Computed values

- scheelite-type strontium molybdate in I4₁/a: r2SCAN+U net magnetization 0.00 μ_B/atom
- BiScS₂ in P2₁/m: r2SCANh net magnetization 0.00 μ_B/atom
- D019 ZrNi₃: r2SCAN meta-GGA net magnetization 0.00 μ_B/atom
- BaSrMgWO₆ in F4̄3m: GGA-PBEsol net magnetization 0.00 μ_B/atom
- Ca₂Ir₃O₈ in R3̄m: r2SCAN meta-GGA (remark: the magnetic order is undecided) net magnetization 0.08 μ_B/atom
- In₃₁TcTe₁₆Se₃₂ in Cm: r2SCAN+rVV10 (remark: the magnetic order is undecided) net magnetization 0.05 μ_B/atom
- Ca₂Mn₃O₈ in C2/m: r2SCAN+U (remark: the magnetic order is undecided) net magnetization 0.69 μ_B/atom
- Ta₂WGa₂ in P4/mbm: r2SCAN meta-GGA net magnetization 0.00 μ_B/atom